Computed values

compound	space group	system	method	remark	result
WC-type CrC	-	-	DFT-PBEsol	-	lowest optical phonon frequency at Γ (imaginary shown as negative) 578.0 1/cm
NiZnSn2	P-3m1	at 2.5 GPa	PET-OMat-S (machine-learned potential)	-	lowest optical phonon frequency at Γ (imaginary shown as negative) 107.7 1/cm
Al5N2P2As	I-4m2, No. 119	-	MACE-MPA-0 (machine-learned potential)	doubtful: it relaxed to a cell whose proportions differ from the given one's by over 8%	lowest optical phonon frequency at Γ (imaginary shown as negative) 85.21 1/cm
A15 OsMo3	Pm-3n, No. 223	-	DFT-r2SCAN	-	lowest optical phonon frequency at Γ (imaginary shown as negative) 88.43 1/cm
Fe5Co4Pd	P4/mmm	-	MACE-MPA-0 (machine-learned potential)	-	lowest optical phonon frequency at Γ (imaginary shown as negative) 76.10 1/cm
ZrHfO4	I-4m2	-	DFT-PBE	-	lowest optical phonon frequency at Γ (imaginary shown as negative) 127.1 1/cm; relative permittivity εr (electronic contribution, averaged over directions) 4.258; n_avg (long-wavelength limit, mean over directions) 2.063; birefringence (ne − no) -0.032
Ga3SbAs2	I-4m2, No. 119	-	DFT-PBEsol	-	lowest optical phonon frequency at Γ (imaginary shown as negative) 57.77 1/cm
R8 Si	R-3	+1% biaxial strain in the (0001) plane	spline MEAM (force field)	doubtful: this method may have relaxed the cell to another structure than the given one	lowest optical phonon frequency at Γ (imaginary shown as negative) 97.18 1/cm